Computed values

r2SCAN meta-GGA run on monoclinic As4Hf2Ni2Pd2Ti [Pm] finished: number of electrons in occupied 4d states per Pd atom = 9.2, occupied Pd 4d band center relative to the Fermi level = -3.82 eV, number of electrons in occupied 4s states per As atom = 1.6, occupied As 4s band center relative to the Fermi level = -12.21 eV, number of electrons in occupied 4p states per As atom = 3.8, occupied As 4p band center relative to the Fermi level = -4.38 eV
r2SCAN+rVV10 run on tetragonal BiOS [I4/mmm] (remark: elastically unstable) finished: C11 = 155 GPa, C12 = 89.4 GPa, C13 = 41.5 GPa, C33 = 124 GPa, C44 = -3.7 GPa, C66 = 73.7 GPa
r2SCAN meta-GGA run on Y4Au9Al13 [P-6m2] finished: imaginary part of the dielectric constant due to interband transitions at 3 eV = 16, imaginary part of the dielectric constant due to interband transitions at 5 eV = 6.4
r2SCAN meta-GGA run on orthorhombic GaRuY3 [Fmmm] finished: average interband dielectric loss factor ε″ over the 800–2500 nm band = 37
r2SCAN meta-GGA run on orthorhombic Ge2La [Cmmm] finished: imaginary part of the dielectric constant due to interband transitions at 0.5 eV = 44, imaginary part of the dielectric constant due to interband transitions at 0.75 eV = 31, imaginary part of the dielectric constant due to interband transitions at 1 eV = 27, imaginary part of the dielectric constant due to interband transitions at 1.25 eV = 28, imaginary part of the dielectric constant due to interband transitions at 1.5 eV = 21, imaginary part of the dielectric constant due to interband transitions at 2 eV = 14
r2SCAN+rVV10 run on monoclinic BiP2RbS6 [P2_1] finished: average volume per atom = 24.9 Å³/atom
r2SCAN + spin-orbit coupling run on orthorhombic Cl5KMg2 [Cmcm] finished: magnitude of the valence-band spin splitting = 0.00 meV, linear-in-k valence-band spin-splitting parameter = 0.00 eV Å, spin-orbit-induced spin splitting in the conduction band = 0.00 meV, CB spin-splitting coefficient α = 0.00 eV Å
r2SCAN meta-GGA run on rhombohedral AlBCa2Pt6 [R-3m] finished: NN Pt–B separation = 2.09 Å, NN Pt–Al separation = 2.52 Å, NN Ca–Pt separation = 3.04 Å
r2SCAN meta-GGA run on monoclinic Ca3Pd2Zn4 [C2/m] finished: C11 = 72.4 GPa, C12 = 52.1 GPa, C13 = 33.0 GPa, C22 = 88.6 GPa, C23 = 54.9 GPa, C33 = 67.6 GPa
HSE06 hybrid DFT run on EuZnGeS4 [Fddd] finished: theoretical energy gap = 0.74 eV [experiment: EuZnGeS4 (orthorhombic, Fdd2): band gap = 2.26 eV (single crystal)]
r2SCAN meta-GGA run on cubic As3Ga4P [P-43m] finished: average atomic basin volume of gallium from Bader analysis = 16.2 Å3, average atomic basin volume of arsenic from Bader analysis = 28.4 Å3, average atomic basin volume of phosphorus from Bader analysis = 26.8 Å3
r2SCAN meta-GGA run on cubic InNiPtZr [F-43m] finished: G-modulus = 36.2 GPa, E-modulus = 101 GPa, Poisson ratio = 0.40, density ρ = 11.3 g/cm3, K = 164 GPa, elastic anisotropy (universal index) = 2.0
r2SCAN meta-GGA run on tetragonal CoGe3Pt4Y2 [P-4m2] finished: electronic DOS at the Fermi energy = 0.53 per eV per atom
r2SCAN meta-GGA run on hexagonal As3Y5 [P6_3/mcm] finished: number of electrons in occupied 4d states per Y atom = 2.2, occupied Y 4d band center relative to the Fermi level = -2.15 eV, number of electrons in occupied 4s states per As atom = 1.5, occupied As 4s band center relative to the Fermi level = -11.42 eV, number of electrons in occupied 4p states per As atom = 3.8, occupied As 4p band center relative to the Fermi level = -3.47 eV
r2SCAN meta-GGA run on hexagonal AsCoMn [P-62m] finished: magnetisation μ_0M = 1.27 T, P(E_F) = -5 %
r2SCAN meta-GGA run on Sr3Pt7Zn2 [R-3m] finished: average volume per atom = 19.1 Å³/atom